DFT results

crystal; space group; system; measured; functional; remark; theoretical band gap [eV]
orthorhombic Sc7Ni2Te2; Imm2, #44; -1.5% uniaxial strain along [100]; -; r2SCAN+rVV10; -; 0.0
monoclinic C10H6O6; C2/c, #15; at 0.5 GPa; -; rVV10; -; 2.2
trigonal Ba3CaHf2O8; P-3m1, #164; -; -; mTASK; -; 6.6
rhombohedral La2AsBi; R-3m, #166; -; -; DFT (PBEsol); -; 0.0
monoclinic ordered AlCl0.5Br2.5; Pm, #6; -; -; rev-vdW-DF2; -; 3.5
rhombohedral In2Tl2Al3P7; R3m, #160; -; -; HSE06 hybrid DFT; -; 0.9
MgSnCl6; R-3; -; -; TASK; -; 3.7
hexagonal PuGa2; P6/mmm, #191; +1.5% biaxial strain in the (11-20) plane; -; DFT-LDA; -; 0.0
triclinic C3H20Cl2N2O5Pt; P-1, #2; at 1 GPa; -; rev-vdW-DF2; -; 2.0
Ta7Ge; Pm-3; on the lattice of V7Ge; -; r2SCAN+rVV10; -; 0.0
Mg3Zn3Se5Te; P3m1; -; -; HSE06 hybrid DFT; -; 1.7
monoclinic SiO2 (silica); Cc, #9; -; SiO2 (amorphous, fused silica): band gap 9.0 eV (298 K); GLLB-SC; -; 10.1
UCoGa; P-62m; +0.8% biaxial strain in the (0001) plane; unstrained UCoGa (ZrNiAl type, P-62m): band gap 0 eV (a metal, no gap); r2SCAN meta-GGA; doubtful; 0.0
monoclinic benzene (C6H6); P21/c, #14; +3% biaxial strain in the (001) plane; -; HSE06+D3; -; 5.3
rhombohedral MgTi2C; R3m, #160; -; -; HISS; -; 0.0
rhombohedral ordered Sn0.8Ge0.2Te; R-3m, #166; -; -; r2SCAN0; -; 0.8
tetragonal Ga3PAs2; I-4m2, #119; on the lattice of In3PAs2; -; DFT (PBEsol); -; 0.0
La2AsSe; P4/mmm; -; -; r2SCAN+SOC; -; 0.0
triclinic Ti2FePtNi4Pd4; P1, #1; -; -; r2SCAN meta-GGA; -; 0.0
Mn5Co2Ni5; C2/m; -; -; DFT (PBEsol); doubtful; 0.0
InMgSb; R3m; -3.6% biaxial strain in the (0001) plane, other dimensions held; -; HSE06 hybrid DFT; -; 0.0
orthorhombic NaHCl2; Pnnm, #58; +4.5% uniaxial strain along [010]; -; r2SCAN meta-GGA; -; 6.4
YZnPb; P63/mmc; -2.25% biaxial strain in the (11-20) plane; -; rMS-RPBEl; -; 0.0
Au3Cu2; P-3m1; +2.4% uniaxial strain along [11-20]; -; HSE06 hybrid DFT; -; 0.0